α-cristobalite SiO2(101) slab bearing 4.9 single silanols (≡Si-OH) per square nanometer of surface, band of the antisymmetric Hf-O stretch of OH bonded to Hf (one mode per cell) at the reacting site before the step Hf-O-H* + Hf(NMe2)4 → Hf-O-Hf(NMe2)3* + HNMe2 (earlier: HfCl4 binds at O-H and loses Cl as HCl, then H2O replaces the grafted group's Cl with OH, releasing HCl (three times)), in-plane cell area of 1.6 nm² / rev-vdW-DF2 (remark: such values missed their lab check in r2SCAN+rVV10; less sure, as it couples to atoms that were held) / harmonic wavenumber 534 cm-1